* BeZn3Se4 (P-43m, cubic): DFT-r2SCAN (remark: signs depend on the cell's orientation) EO coefficient r41 -1.62 pm/V